Computed values

thermal ALD of Ru on Ru(0001) from Ru(dmpd)2, then O2, then NH3, doses: 10 Pa for 2 s then 100 Pa for 10 s then 100 Pa for 10 s, with 5 s purges, dmpd: 2,4-dimethylpentadienyl
functional: a mean-field microkinetic model on rev-vdW-DF2 (worse than guessing on published processes)
remark: this model missed its lab check; the model has no sink for the precursor's carbon, so any that stays limits growth; self-limited growth
net per-cycle Ru growth at 300 °C: 1.4 atoms/nm²
net per-cycle Ru growth at 400 °C: 1.6 atoms/nm²

thermal ALD of RuSi on Ru/Si-terminated CsCl-type RuSi(110) from RuF5, then SiH3N(CH3)2, doses: 10 Pa for 2 s then 100 Pa for 10 s, with 5 s purges
functional: a mean-field microkinetic model on RPBE//rev-vdW-DF2 (worse than guessing on published processes)
remark: this model missed its lab check; some by-products' volatility is assumed; saturation is unsure, as dense layers rebuild the surface; no growth of RuSi, with solid C favoured; that may be false, as this functional puts deposition too far uphill
net per-cycle Ru growth at 100 °C: 0.00 atoms/nm²
net per-cycle Si growth at 100 °C: 0.00 atoms/nm²